{"formula": "F-modified Si(100) (3.4 F atoms/nm² added to the clean p(2×2) buckled-dimer surface)", "case": "recoil ejection of SiF from the surface, entire SiF fragment knocked perpendicularly away from the surface, initially held by 3 Si–Si bonds with its Si atom 1.52 Å lower than the highest atom, lateral cell area 1.18 nm², 0 K", "xc": "PBEsol on r2SCAN geometries", "remark": "the same calculation in r2SCAN missed its lab check on differences between elements' cohesive energies", "frozen-atom removal energy (to take neutral SiF far away with every atom frozen) [eV]": 6.14}